Computed values

1. rhombohedral TiTaN2 [#166]: GGA-PBE elastic Debye temperature θD 601.8 K
2. orthorhombic Ga2NP [#26]: GGA-PBE elastic Debye temperature θD 486.7 K
3. cubic CoFe [#221]: MACE-MPA-0 (machine-learned potential) elastic Debye temperature θD 540.6 K
4. tetragonal B2PAs [#115]: PBEsol+D3(BJ) elastic Debye temperature θD 830.7 K
5. HfTaGe2 [P4/mmm]: GGA-PBEsol elastic Debye temperature θD 295.7 K
6. Ba2ZrNbO6 [Fm-3m]: MACE-MPA-0 (machine-learned potential) elastic Debye temperature θD 471.2 K
7. monoclinic In6PAs5 [#6]: MACE-MPA-0 (machine-learned potential) elastic Debye temperature θD 222.1 K
8. rhombohedral ordered AlP0.5As0.5 [#160], at the lattice parameters of Ga2PAs: GGA-PBEsol elastic Debye temperature θD 442.7 K
9. monoclinic ZrSe2 [#14]: r2SCAN+D3(BJ) elastic Debye temperature θD 282.1 K
10. In4P3Sb [Cm]: GGA-PBEsol elastic Debye temperature θD 258.6 K
11. orthorhombic Ga3PAsSb [#44]: PET-MAD-S 1.6 (machine-learned potential) elastic Debye temperature θD 321.1 K
12. TiCu2Al [P4/mmm]: r²SCAN elastic Debye temperature θD 415.0 K